[LDA] fcc Ca (space group Fm-3m): D(E) averaged from about 0.2 eV below to about 0.2 eV above E_F = 1.287 states/eV per atom
[WC] Cs2TiF6 (space group P-3m1), -0.75% biaxial strain in the (0001) plane: strain energy per atom = 0.364 meV atom⁻¹, direction-averaged in-plane stress σ_ip (positive for tension) = -0.408 GPa